First-principles data

r2SCAN+rVV10 predicts that Rb6OBr4 [R-3c] has a vibrational free energy (50 K) of 15 meV/atom, a vibrational free energy (100 K) of 6 meV/atom, a vibrational free energy (200 K) of -28 meV/atom, a vibrational free energy (298 K) of -74 meV/atom, a vibrational free energy (600 K) of -259 meV/atom and a vibrational free energy (1000 K) of -564 meV/atom.

r²SCAN gives Cu3AsS4 [P-43m] a vibrational free energy (50 K) of 35 meV/atom, a vibrational free energy (100 K) of 32 meV/atom, a vibrational free energy (200 K) of 14 meV/atom, a vibrational free energy (298 K) of -14 meV/atom, a vibrational free energy (600 K) of -141 meV/atom and a vibrational free energy (1000 K) of -369 meV/atom.